* Cs2ZnSi [Cmcm]: DFT (PBEsol) (remark: doubtful) CBM effective mass 0.40 mₑ
* CaScSe2 [P4/mmm]: DFT (PBEsol) lowest zone-center optical phonon frequency (negative if imaginary) 87.70 cm⁻¹, phonon contribution to the basal-plane electrical resistivity at 300 K 53.06 μΩ cm, c-axis electron-phonon resistivity at 300 K 27.22 μΩ cm, electron-phonon coupling constant λ 0.593, electronic MFP λ_e (T = 300 K) 4.904 nm
* YbNi4Cd [F-43m]: DFT (r2SCAN) (remark: without LO-TO splitting) highest phonon wavenumber at q = 0 (without LO–TO splitting) 301 cm⁻¹
* Li2Tl2SSe3 [C2]: MACE-MPA-0+D3(BJ) (machine-learned potential) Debye temperature from elastic constants 174.6 K